DFT (PBEsol) gives the band of the Ru-C stretch of CH bonded to two C and Ru (the higher in wavenumber of 2 such; one mode per cell) at the reacting site after the step Si-H* + RuCp2 → Si-Ru(C5H5)* + CpH on Si(100)-(2×1):H with one H bonded to each Si of every dimer (1.2 nm² cell) (remark: not checked against measurements; the product may have lower forms; rough, from few k-points) an infrared intensity (per cell, summed over both in-plane directions) of 16 km/mol.